Calculated properties

crystal  symmetry  case  method  remark  result
H-covered 3C-SiC(001)-2×1  -  reaction CH3(g) + H* → CH4(g) (abstraction by a radical) at a surface Si atom, 1.52 nm² cell  r2SCAN+rVV10  -  ZPE shift of the forward reaction barrier, from the adsorbed state -0.03 eV; zero-point vibrational energy (ZPVE) correction to the TS energy, relative to the separated reactants 0.02 eV; ZPE shift of the initial-state adsorption energy (before reaction) 0.05 eV; zero-point correction to ΔE_rxn, from the separated reactants to the separated products 0.17 eV
bare m-HfO₂(-111) surface  -  ordered monolayer of the carboxylic acid C13H26O2 (R-COOH → RCOO* + H*, R = dodecyl, H* on a surface anion), 2.29 molecules per nm², 1 per cell  r2SCAN+rVV10 on rev-vdW-DF2 geometries  this kind of calculation missed its lab check; such changes were mostly too negative  surface-dipole contribution to the work function change on coating (vacuum-level step, no band bending) -1.47 eV
YRh₂Ge₂  I4/mmm, no. 139  r2SCAN structure  GGA-PBEsol  -  average Fermi velocity 5.27 ×10⁵ m/s
a-ZrF₄  -  reaction Zr* + 4 F* + Sn(acac)2(g) → Zr vacancy + ZrF3(acac)(g) + SnF(acac)(g) at a top Zr atom (originally bonded to 6 F), 1.39 nm² cell  RPBE//r2SCAN+rVV10  r2SCAN+rVV10 missed its lab check on which materials etch; one site of one small amorphous model  overall energy of reaction per atom etched 0.87 eV